| crystal | space group | functional | nearest neighbours (Cr–C) [Å] | nearest neighbours (V–C) [Å] | nearest neighbours (Cr–Ga) [Å] | nearest neighbours (V–Ga) [Å] |
|---|---|---|---|---|---|---|
| V<sub>3</sub>CrGa<sub>2</sub>C<sub>2</sub> | P3m1 | DFT (r2SCAN) | 1.99 | 2.01 | 2.68 | 2.69 |